With r2SCAN, we obtain for Rh₄MnLa₂Ge₃ (P4̄m2, tetragonal) (remark: not the ground state) a density of states within about 0.4 eV of the Fermi energy of 0.551 states/eV per atom, a spin polarisation near the Fermi level of -4.51 % and a highest spin magnetic moment among all atomic sites of 3.988 μB.

With optB88-vdW, we obtain for bismuth-site silicon in BiPd₆La (P4/mmm, tetragonal) (1 of 4 replaced) a density of states within about 0.4 eV of the Fermi energy of 0.365 states/eV per atom.

Calculations on a neutral missing nitrogen atom (next to 4 Hf and 2 Mg) in Hf₃MgN₄ (Pm3̄m, cubic) (32-atom supercell) with SCAN yield a density of states within about 0.4 eV of the Fermi energy of 0.180 states/eV per atom.

Calculations on a neutral H interstitial in Ga3S4 (I41/amd) (28-atom cell) with BEEF-vdW yield a density of states within about 0.4 eV of the Fermi energy of 0.230 states/eV per atom.

With PBEsol, we obtain for ordered Hf₀.₅Ti₁.₅GaSi₂ (Cm, monoclinic) a density of states within about 0.4 eV of the Fermi energy of 0.507 states/eV per atom and an excess enthalpy over a mechanical mixture of Immm Hf₂GaSi₂ and Immm Ti₂GaSi₂ of 10.84 meV/atom.

With GAM, we obtain for a neutral missing selenium atom in a sheet of MoTa₂S₅Se (36-atom supercell) a density of states within about 0.4 eV of the Fermi energy of 0.460 states/eV per atom.

With r2SCAN, we obtain for sulfur-site chlorine in AgPt₂S₄ (I4₁/amd, tetragonal) (1 of 16 replaced) a density of states within about 0.4 eV of the Fermi energy of 0.245 states/eV per atom.

Calculations on a neutral missing silver atom (site 1 of 3) in Bi₂Ag₉Y (C2/m, monoclinic) (36-atom supercell) with LDA yield a density of states within about 0.4 eV of the Fermi energy of 0.437 states/eV per atom.